DFT results

We ran r2SCAN+rVV10 on hexagonal ordered Cs2KSb0.5As0.5 (P-6m2) and found that its energy of formation is -0.52 eV per atom.
We ran r2SCAN+U on Na7U5Si4O24 (P-1) and found that its energy of formation is -3.06 eV per atom.
When tetragonal CaIr2GaP (P4/nmm) is calculated with r2SCAN meta-GGA, the energy of formation is -0.86 eV per atom.
When Zr5Pb3As (P63/mcm) is calculated with r2SCAN meta-GGA, the energy of formation is -0.66 eV per atom.
We ran r2SCAN meta-GGA on trigonal SrAgScF6 (P-31c) and found that its energy of formation is -3.52 eV per atom.
We ran r2SCAN meta-GGA on tetragonal PrPd2Si2 (I4/mmm) and found that its energy of formation is -0.96 eV per atom.
When tetragonal PdAu6 (P4/mmm) is calculated with r2SCAN meta-GGA, the energy of formation is -0.01 eV per atom.
We ran r2SCAN meta-GGA on monoclinic CePm2SmN4 (P2/m) and found that its energy of formation is -1.71 eV per atom.
As measured, Li3N (P6/mmm) has a formation enthalpy of -164.4 kJ/mol (298 K). We ran r2SCAN meta-GGA on β-lithium nitride (P6_3/mmc) and found that its energy of formation is -0.44 eV per atom.
When NiAuSn6 (R-3) is calculated with r2SCAN meta-GGA, the energy of formation is 0.02 eV per atom.
When BaSrSeS (R3m) is calculated with r2SCAN+rVV10, the energy of formation is -2.41 eV per atom.
When Ba3Pt2Zn4 (C2/m) is calculated with r2SCAN meta-GGA, the energy of formation is -0.52 eV per atom.
When tetragonal Mg2IrAu (I4/mmm) is calculated with r2SCAN meta-GGA, the energy of formation is -0.47 eV per atom.
We ran r2SCAN+rVV10 on tetragonal La5HgTe4 (I4/m) and found that its energy of formation is -1.60 eV per atom.
We ran r2SCAN meta-GGA on orthorhombic HoMo3B7 (Pnma) and found that its energy of formation is -0.60 eV per atom.
When tetragonal AuGaAl (P4_2/mmc) is calculated with r2SCAN meta-GGA, the energy of formation is -0.34 eV per atom.
We ran r2SCAN+U on triclinic V6F13 (P-1) and found that its energy of formation is -2.97 eV per atom.
When tetragonal RaSr3Cl8 (I4/mmm) is calculated with r2SCAN+rVV10, the energy of formation is -2.92 eV per atom.
When orthorhombic RbBa2Cl5 (Immm) is calculated with r2SCAN+rVV10, the energy of formation is -2.75 eV per atom.
We ran r2SCAN meta-GGA on SrCuZn(PO4)2 (P-1) and found that its energy of formation is -2.33 eV per atom.
When hexagonal Ti10Si3As3 (P-62m) is calculated with r2SCAN meta-GGA, the energy of formation is -0.89 eV per atom.
We ran r2SCAN meta-GGA on monoclinic LaTaO4 (lanthanum tantalate) (P2_1/c) and found that its energy of formation is -3.41 eV per atom.
We ran r2SCAN meta-GGA on rhombohedral Cs2NaOs3O12 (R-3m) and found that its energy of formation is -1.35 eV per atom.
When PdAlCr4S8 (I-4m2) is calculated with r2SCAN meta-GGA, the energy of formation is -1.00 eV per atom.
We ran r2SCAN meta-GGA on tetragonal YRhPt2 (P4/mmm) and found that its energy of formation is -0.89 eV per atom.
We ran r2SCAN+rVV10 on trigonal TlMgAsI6 (P312) and found that its energy of formation is -0.61 eV per atom.
When Cs2PtTeSe (Imm2) is calculated with r2SCAN+rVV10, the energy of formation is -1.02 eV per atom.
When hexagonal BaAuGa (P6_3/mmc) is calculated with r2SCAN meta-GGA, the energy of formation is -0.66 eV per atom.
When monoclinic AuS (gold monosulfide) (C2/c) is calculated with r2SCAN meta-GGA, the energy of formation is -0.05 eV per atom.
When orthorhombic BaHf2CuAs4 (Cmcm) is calculated with r2SCAN meta-GGA, the energy of formation is -0.96 eV per atom.
When FrBCl4 (Pmn21) is calculated with r2SCAN+rVV10, the energy of formation is -1.60 eV per atom.
When Ba2PtZn6 (P-3m1) is calculated with r2SCAN meta-GGA, the energy of formation is -0.29 eV per atom.